Simulation summary

slab model of the orthorhombic Pca21 Hf0.5Zr0.5O2 (101) surface (free-standing, 8 cation layers), polar axis c, Hf and Zr in alternate planes, at -1.5% biaxial strain, with 1 × (OH⁻ added on the positive face and H⁺ added on the negative face) per 36 Å² cell by r2SCAN+rVV10 (remark: not checked against measurements) -> effective coordination number CN_eff for cation plane 1, starting from the surface with positive polarization charge 5.2, effective coordination number CN_eff for cation plane 2, starting from the surface with positive polarization charge 6.8, effective coordination number CN_eff for cation plane 3, starting from the surface with positive polarization charge 6.8, effective coordination number CN_eff for cation plane 4, starting from the surface with positive polarization charge 6.7, effective coordination number CN_eff for cation plane 5, starting from the surface with positive polarization charge 6.8, effective coordination number CN_eff for cation plane 6, starting from the surface with positive polarization charge 6.8
slab model of the orthorhombic Pca21 HfO2 (101) surface (free-standing, 8 cation layers), polar axis c, with 1 H2O taken up on each face and 1 × (H⁺ taken off on the positive face and H⁺ added on the negative face) per 36 Å² cell by r2SCAN+rVV10 (remark: not checked against measurements) -> effective coordination number CN_eff for cation plane 1, starting from the surface with positive polarization charge 5.3, effective coordination number CN_eff for cation plane 2, starting from the surface with positive polarization charge 6.8, effective coordination number CN_eff for cation plane 3, starting from the surface with positive polarization charge 6.8, effective coordination number CN_eff for cation plane 4, starting from the surface with positive polarization charge 6.7, effective coordination number CN_eff for cation plane 5, starting from the surface with positive polarization charge 6.8, effective coordination number CN_eff for cation plane 6, starting from the surface with positive polarization charge 6.8